Simulation summary

* amorphous MoO3 with 4.1 × 10¹⁴ OH/cm² (model of Mo native oxide), reaction O-[C4H12NSi]* + MoO2Cl2 → O-MoOCl2(O[C4H12NSi])* at a full inhibitor layer of bis(dimethylamino)dimethylsilane (bound by SiMe2(NMe2)2 + H* → SiC4H12N* + C2H7N; 2.0 per nm²), 1.46 nm² cell: r2SCAN+rVV10 (remark: one patch of a glass that a learned potential made) TS Si···O distance, shorter reacting contact 1.89 angstrom, larger reactive Si-O separation at the transition state 1.97 angstrom, transition-state Mo–O distance (reacting atoms) 2.18 angstrom
* a-SiO2 with a surface OH coverage of 4.1 per nm², reaction O-[C3H9Si]* + Cu(dmap)2 → O-Cu(dmap)* + [C3H9Si]dmap (Cu(dmap)2 = bis(1-dimethylamino-2-propoxo)copper) at a full inhibitor layer of (dimethylamino)trimethylsilane (bound by SiMe3(NMe2) + H* → SiC3H9* + C2H7N; 2.8 per nm²), 1.45 nm² cell: r2SCAN+rVV10 (remark: an unconfirmed saddle; one patch of a glass that a learned potential made; the slab has a lower form) TS Si···O distance, shorter reacting contact 1.75 angstrom, larger reactive Si-O separation at the transition state 2.15 angstrom, TS Cu···O distance, shorter reacting contact 1.94 angstrom, larger reactive Cu-O separation at the transition state 2.95 angstrom, transition-state Cu–N distance (reacting atoms) 2.14 angstrom